Simulation summary

DFT (r2SCAN) gives Mg3H4O [P3m1] a bulk modulus of 29 GPa.